When C2H4(ads) → 2 CH2(ads) on Ru(10-15) is calculated with RPBE//rev-vdW-DF2 (remark: not checked against measurements), the Δ_rE for separately adsorbed species is 0.36 eV.

We ran RPBE//rev-vdW-DF2 on the reaction MoHCp(CO)2* → MoH(CO)2* + (Cp)* on Mo(110) (remark: this method puts whole depositions too far uphill) and found that its Δ_rE for separately adsorbed species is 0.48 eV.